First-principles data

Crystal  Symmetry  Functional  Remark  Result
PbC₁₂N₄H₁₀Cl₂  No. 2  r2SCAN+rVV10  -  per-atom electron population of the occupied Pb(6s) states 2.0; mean energy of the filled lead 6s states measured from the valence band edge -5.67 eV; per-atom electron population of the occupied Pb(6p) states 1.0; mean energy of the filled lead 6p states measured from the valence band edge -2.57 eV; per-atom electron population of the occupied C(2p) states 2.7; mean energy of the filled carbon 2p states measured from the valence band edge -5.28 eV
Ag₃SbS₄  No. 121  DFT-r2SCAN  -  mean Bader charge on silver atoms 0.45 e; mean Bader charge on antimony atoms 1.60 e; mean Bader charge on sulfur atoms -0.74 e
intermetallic Y₂Ni₄RhGa₃  No. 115  DFT-r2SCAN  metallic, and in good metals electrons carry most of the heat  Pugh's ductility index (B/G) 3.44; vl 4.87 km/s; sound velocity vT (shear mode) 2.23 km/s; average speed of sound 2.52 km/s; Debye characteristic temperature 299 K; amorphous limit of the lattice thermal conductivity 0.83 W/(m·K)
rubidium magnesium scandium oxide (RbMgScO₃)  No. 63  DFT-HSE06  -  calculated direct band gap 5.79 eV; calculated Eg (with SOC) 5.76 eV
calcium cobalt ruthenium silicide (Ca₂CoRu₃Si₄)  No. 115  DFT-r2SCAN  -  electronic density of states at the Fermi level N(EF) 0.51 per eV per atom
MgTi₂Co₂Ir₂Al  No. 115  DFT-r2SCAN  -  logarithmic volume derivative of the magnetic moment 1.95; bulk modulus of elasticity 184 GPa
barium scandium aluminum sulfide (Ba₂ScAlS₅)  No. 36  r2SCAN+rVV10  -  principal EFG component Vzz at the Sc site 1.45 ×10²¹ V/m²; electric field gradient asymmetry η at the scandium nucleus 0.50; size of the Sc NMR quadrupolar coupling CQ 7.69 MHz; maximum scandium nuclear quadrupole resonance (NQR) frequency 1.60 MHz; principal EFG component Vzz at the Al site -1.53 ×10²¹ V/m²; electric field gradient asymmetry η at the aluminum nucleus 0.69
manganese(III) fluoride  No. 2  r2SCAN+U shifted to the HSE06 gap  -  long-wavelength index of refraction 1.76; high-frequency relative permittivity 3.09; n at 589 nm 1.93; double refraction at long wavelengths 0.159; 589 nm birefringence 0.331; photon energy at which the direct absorption coefficient reaches 1 μm⁻¹ 2.29 eV